{"formula": "monoclinic Ba3CuIn", "sg": "C2/m", "case": "neutral copper vacancy defect, supercell size: 30 atoms, reference: pure elements", "xc": "DFT-HSE06", "remark": "doubtful: it includes the strain energy of another functional's geometry", "E_f [eV]": 0.22}
{"formula": "trigonal TiNb3C2P2", "sg": "P3m1", "case": "(11-20) surface plane, t_film = 8.1 Å", "xc": "vdW-DF-cx", "electronic DOS in a window of about ±0.2 eV centered on the Fermi energy [states/eV per atom]": 0.553}
{"formula": "orthorhombic Pt4Pd3", "sg": "Immm", "case": "(1 0 0) surface plane, t_film = 6.9 Å", "xc": "DFT-r2SCAN", "E_vac − E_F [eV]": 4.84}
{"formula": "monoclinic Zn3AsCl3", "sg": "Pm", "case": "substitutional tin on the arsenic site, sublattice concentration 1/4", "xc": "DFT-HSE06", "remark": "doubtful: a hybrid seldom loses a moment, so this one has probably kept a false state from its start", "computed largest E_g near the Fermi energy [eV]": 1.062, "computed E_gap (HOMO-LUMO) [eV]": 0.000, "cell spin magnetic moment [Bohr magnetons]": 0.000, "largest on-site spin moment [Bohr magnetons]": 0.000}